DFT results

Formula & Space group & System & Functional & Remark & Result \\
\hline
rhombohedral LaAlO3 & R-3c & Mg on Al's site next to a vacancy of O, in its lowest form at each charge & r2SCAN & rough, as the host's stress is far from linear; not checked against measurements & defect relaxation volume in charge state +1 at EF = E_VBM 4.7 Å³; V_rel (q = +1, EF = CBM) 3.7 Å³; ∂E^f/∂ε_biax, (001) plane, tensile ε > 0, q = +1, EF = VBM -82 meV/%; minimum ∂E_form/∂ε over orientations, uniaxial tension along [100] with lateral relaxation, charge state +1, Fermi level at Ev -26 meV/%; upper limit over orientations of the formation energy vs. tensile strain slope, uniaxial stress along [100], charge +1, Fermi energy at the valence band edge -13 meV/% \\
a-HfO2/a-InGaZnO4 stack & - & O atom (bonded to 3 Ga at 1.87 to 1.92 Å; 3.0 Å from the defect's centre; 4.6 Å into the amorphous InGaZnO4 from the other interface) at an O vacancy (charge +2; 6.5 Å into the amorphous InGaZnO4 from the interface) in a stack & r2SCAN ΔSCF on HSE06 geometries & atoms' shifts narrowly missed their lab check; one small model of the interface & defect-induced shift in the O 1s binding energy of the same atom 0.23 eV \\
Pca2₁ ZrO2 with Ge on 6.25% and Sn on 6.25% of the cation sites & - & stress-free, one Zr28Ge2Sn2O64 SQS, monodomain, 1 = long axis, 3 = polarization direction with fluorite as the nonpolar reference & r2SCAN & not checked against measurements; the polar phase is strongly distorted; uncertain, as one strain is very soft & piezoelectric charge coefficient (d33) -6.3 pm/V; piezoelectric charge coefficient (d31) -17.7 pm/V; piezoelectric charge coefficient (d32) -1.9 pm/V; piezoelectric charge coefficient (d15) -29.0 pm/V; piezoelectric charge coefficient (d24) 12.5 pm/V \\
amorphous In-Zn oxide (In:Zn = 1:1) & - & In atom (bonded to 5 O; 3.87 Å from the defect) at an O vacancy with one H 2.3 Å away (charge -1; as H on metal; the missing O was bonded to 1 In and 3 Zn; the metals nearest to the vacant site are In at 1.5 Å, Zn at 1.7 Å, Zn at 1.9 Å, Zn at 2.4 Å and Zn at 3.4 Å) & r2SCAN & such values missed their lab check, which had only other elements; a learned potential made the glass; it may ionize in a larger cell; metals trap two of the electrons, and in HSE06 such forms are almost never as stable as charge +1 & ¹¹⁵In quadrupole coupling C_Q (eQV_zz/h) 245 MHz; asymmetry parameter η of the electric field gradient tensor 0.25 \\
Ti(N(CH3)2)2Cl2 adsorbed on Al-terminated Al3Ti(110) precovered with 17.1 Al per nm² & - & 1.4 nm² cell & rev-vdW-DF2 & - & net charge of the adsorbed species by Bader analysis -0.85 e; adsorbate-induced work function change -0.72 eV; highest adsorbate normal-mode frequency (harmonic approximation) 3031 cm⁻¹ \\
HfO2 & Pca21 & F on O's site next to Zr on Hf's site, charge 0, spin 1/2, on the O site with 3 Hf at a mean 2.10 Å, about C1 symmetry, nucleus: Zr with 6 O at 2.10 to 2.38 Å and 1 F at 2.21 Å, part of the defect and with the most spin & HSE06 & not checked against measurements; the electron may be partly the host's own & ⁹¹Zr quadrupole coupling constant CQ 25.5 MHz; ηQ 0.33 \\
gas-phase dissociative electron attachment e⁻ + Ni(Me-amd)2 → Ni(Me-amd) + Me-amd⁻ & - & Me-amd: N,N'-dimethylacetamidinato & PBE0-D3(BJ)//ωB97X-D3(BJ) & not checked against measurements & thermodynamic energy threshold E_thr at 0 K 1.99 eV \\
BH2N(C(CH3)(NCH3))(CH3) adsorbed on Ni(111) & - & - & detailed balance with unit sticking on rev-vdW-DF2 & this method missed its lab check on binding energies; a lower, chelated state may have been missed & base-10 logarithm of the desorption rate constant in s⁻¹ at 300 °C -0.7; base-10 logarithm of the desorption rate constant in s⁻¹ at 400 °C 2.3 \\